DFT results

HSE06 gives NaCuO₂ (space group No. 12) a theoretical band gap of 2.52 eV.

r2SCAN+rVV10 predicts that Ta₅MoTe₄ (space group No. 65) has a shear modulus of 35 GPa and a Young's modulus of 89 GPa.

r2SCAN+rVV10 predicts that MgCdS2 (space group Pna21) has a density of 3.52 g/cm³, an energy above competing phases of 25 meV/atom and a cohesive energy of 3.54 eV/atom.

r2SCAN gives SrMgC₄ (space group No. 134) a formation energy of 0.14 eV per atom.

r2SCAN gives RuPdAl₂ (space group No. 51) a shear modulus of 98 GPa and a Young's modulus of 252 GPa.

r2SCANh predicts that Zn₁₆PbGe₈Si₇As₃₂ (space group No. 81) has a theoretical band gap of 1.42 eV.

r2SCAN+rVV10 gives KLi₂NbS₄ (space group No. 121) an electrons' distance to the next band at their edge of 0.12 eV, a holes' least distance to the next band, among the states near their edge of 0.04 eV, a hole mass in the lightest direction of 1.29 mₑ, a hole mass in the heaviest direction of 2.41 mₑ, a distance from the holes' edge to the other spin's of 0.00 eV and a holes' distance to the next band at their edge of 0.06 eV.

r2SCAN+rVV10 gives Zn₂ScTe₄ (space group No. 166) a formation energy of -0.70 eV per atom.

r2SCAN gives ScZrTi₆N₈ (space group No. 225) a bulk modulus of 276 GPa.

r2SCAN gives Mg₂₃HgN₁₆ (001) (space group No. 1) a surface energy of 1.41 J/m².

G0W0@r2SCAN (with r2SCAN's spin-orbit coupling added) gives zircon-type ScAsO₄ a theoretical least direct gap by G0W0 with spin-orbit coupling of 6.92 eV and a theoretical excess of the least direct gap over the band gap by G0W0 with spin-orbit coupling of 0.00 eV.

r2SCAN predicts that ZrV₂N₃ (space group No. 71) has a theoretical band gap of 0.00 eV.

r2SCAN predicts that ilmenite NaSbO3 (space group R-3) has a theoretical band gap of 3.61 eV. When NaSbO3 (R-3) is measured, the band gap is 3.6 eV (ilmenite).

r2SCANh predicts that In₂GaN₃ (space group No. 36) has a volume of 13.9 Å³ per atom.

r2SCAN gives Hf2SbN2 (space group Fddd) a density of 8.73 g/cm³, an energy above competing phases of 97 meV/atom, a cohesive energy of 6.41 eV/atom and a states at Fermi level of 0.15 per eV per atom.

r2SCAN+U gives Mn₄O₇ (space group No. 148) a formation energy of -1.89 eV per atom.

r2SCAN gives CuCo₂InS₄ (space group No. 121) a formation energy of -0.58 eV per atom.

r2SCAN+rVV10 predicts that Ba₂Nb₂O₇ (space group No. 36) has a density of 5.92 g/cm³, an energy above competing phases of 17 meV/atom and a cohesive energy of 6.66 eV/atom.

r2SCAN+rVV10 gives Ca11LaCd10As9Se9 (space group Cm) a formation energy of -1.34 eV per atom.

HSE06+D3 predicts that W₄Sb(N₂)(N₃)₂₃ (space group No. 1) (nonmagnetic calculation) has a theoretical band gap of 0.97 eV.

r2SCAN gives La₄Y₂O₉ (space group No. 12) a density of 6.10 g/cm³, an energy above competing phases of 19 meV/atom and a cohesive energy of 7.02 eV/atom.

r2SCAN+rVV10 predicts that the (010) surface of Na2CdTe2 (space group Ibam) has a surface energy of 0.28 J/m².

r2SCAN predicts that HgGaO₂ (space group No. 12) has a formation energy of -1.37 eV per atom.

r2SCAN gives Fe3Ru2Si3 (space group P63/mcm) a density of 7.36 g/cm³, a cohesive energy of 5.31 eV/atom and a states at Fermi level of 0.452 per eV per atom.

an optimally tuned hybrid (PBE-based) predicts that RbCuHfSeS₂ (space group No. 63) has a tuned share of exact exchange at short range of 31.4 % and a spread of the Wannier function that it's tuned on of 2.68 Å².

r2SCAN predicts that CsPt5InTe2 (space group P4/mmm) has a shear modulus of 25 GPa and a Young's modulus of 65 GPa.

r2SCAN predicts that body-centered cubic Na (110) has a work function of 2.85 eV. In experiments on Na (Im-3m), the work function is 2.75 eV (very pure sample).

HSE06 gives Sr₂(SO₄)₂·H₂O (space group No. 144) a theoretical least direct gap of 7.56 eV.

HSE06 gives BeSiN₂ (space group No. 92) a theoretical band gap of 6.39 eV.

r2SCAN+U predicts that the (10-10) surface of Rb2Ba4Mn5TeO18 (space group P-3m1) (remark: the crystal distorts in a learned potential) has a semilocal ionisation energy of 4.76 eV and a semilocal electron affinity of 1.95 eV.

HSE06 gives Al₂Te₂S (space group No. 20) a theoretical least direct gap of 2.68 eV and a theoretical band gap with spin-orbit coupling of 2.50 eV.

r2SCAN+rVV10 predicts that PdIn₂I₈ (space group No. 12) has a formation energy of -0.47 eV per atom.